Calculated properties

Calculations on a Zn atom (bonded to 4 O; 3.23 Å from the defect) at an O vacancy holding one H (charge -1; as H on metal; the missing O was bonded to 2 In and 1 Zn; nearest metals Zn at 1.7 Å, In at 1.7 Å, In at 2.3 Å, Zn at 3.2 Å and In at 3.3 Å) in reduced-density amorphous InGaZnO4 (ρ = 5.53 g cm⁻³) with r2SCAN (remark: such values missed their lab check; a learned potential made the glass; metals trap two of the electrons, and in HSE06 such forms are almost never as stable as charge +1) yield a quadrupole coupling C_Q of ⁶⁷Zn of -14.6 MHz and a field-gradient asymmetry η of 0.51.